First-principles data

Within PBE+D3(BJ), a sheet of Ta2Se5 (Pmmn) (2 layers) is found to have an electron affinity (EA) of 5.4 eV.
Within PBE0@PBE, the (001) surface of HfSnO4 (P21/c) (8.0 Å film) is found to have an electron affinity (EA) of 3.4 eV.
The (001) surface plane of cubic MgTe (magnesium telluride) (Fm$\bar{3}$m) (9.0 Å thick layer) was studied in HSEsol, where its electron affinity (EA) equals 4.4 eV.
Within HSE, a sheet of monoclinic BiSb$_3$Se$_3$Te$_3$ (Cm) (1L) (remark: doubtful) is found to have an electron affinity (EA) of 4.6 eV.
Within PBE+D3(BJ), the (11-20) surface of InGa2Al2Sb5 (R3m) (4.4 Å film) is found to have an electron affinity (EA) of 3.7 eV.
Within GGA-PBE, a sheet of monoclinic MoNbReS$_6$ (Cm) (1L) is found to have an electron affinity (EA) of 4.6 eV.
a tetragonal AgCl$_2$Li(110) slab (P4/mmm) (8.0 Å thick layer) was studied in HSE06@PBE, where its electron affinity (EA) equals 3.1 eV.
Within revPBE, the (111) surface of Na2Te (Fm-3m) (8.2 Å film) is found to have an electron affinity (EA) of 1.6 eV.
Within HSE06@PBE, a γ-lithium aluminum oxide(001) slab (9.4 Å thick layer) is found to have an electron affinity (EA) of 2.1 eV.
The (100) surface plane of orthorhombic YCrO$_3$ (yttrium chromite) (Pnma) (5.5 Å thick layer) was studied in GGA-PBEsol (remark: not the ground state), where its electron affinity (EA) equals 3.4 eV.
a cubic boron arsenide(110) slab (F$\bar{4}$3m) (8.5 Å thick layer) was studied in GGA-PBE, where its electron affinity (EA) equals 4.7 eV.
In experiments on SnO (P4/nmm), the electron affinity is 3.8 eV (printed film about 4 nm thick, UPS). Within DFT-LDA, a sheet of orthorhombic SnO (tin monoxide) (Pnma) (1L) is found to have an electron affinity (EA) of 3.2 eV.
A sheet of Be2PI (R3m) (3 layers) was studied in DFT-LDA (remark: doubtful), where its electron affinity (EA) equals 5.3 eV.
Within PBE+D4, a (100) film of ordered In$_{0.5}$Ga$_{0.5}$As (thickness ≈ 12 Å, indexed as {11-20} in the underlying hexagonal cell, P substituted for the outermost As) is found to have an electron affinity (EA) of 4.2 eV.
In experiments on Al2O3 (amorphous), the electron affinity is 3 eV. a theta-aluminum oxide(100) slab (11.6 Å thick layer) was studied in DFT-LDA, where its electron affinity (EA) equals 3.0 eV.
A sheet of hexagonal ordered GaSe$_{0.5}$S$_{0.5}$ (P6$_3$mc) (3-layer slab) was studied in HSE06@PBE (remark: doubtful), where its electron affinity (EA) equals 3.4 eV.
Within GGA-PBEsol, the (100) surface of SrZrO3 (Pnma) (8.7 Å film) is found to have an electron affinity (EA) of 2.3 eV.
Within GGA-PBEsol, a wurtzite magnesium selenide(11$\bar{2}$0) slab (10.5 Å thick layer) is found to have an electron affinity (EA) of 3.5 eV.
Within WC, the (010) surface of diaspore (HAlO2) (Pnma) (7.1 Å film) is found to have an electron affinity (EA) of 2.6 eV.
Measurements on BN (cubic, F-43m) find an electron affinity of -0.3 eV. A sheet of r-boron nitride (2-layer slab) was studied in rVV10 (remark: doubtful), where its electron affinity (EA) equals 1.5 eV.
The (100) surface of SrSnN2 (P4/nmm) (8.0 Å film) was studied in GGA-PBE, where its electron affinity (EA) equals 3.5 eV.
Within RPBE, a tetragonal Al$_3$As$_2$Bi(100) slab (I$\bar{4}$m2) (8.3 Å thick layer) is found to have an electron affinity (EA) of 3.9 eV.
a tetragonal PbSn$_4$Te$_5$(110) slab (I4/mmm) (12.9 Å thick layer) was studied in GGA-PBE, where its electron affinity (EA) equals 3.6 eV.
The (11-20) surface of LaLuO3 (P3m1) (5.6 Å film) was studied in PBE0@PBE, where its electron affinity (EA) equals 1.0 eV.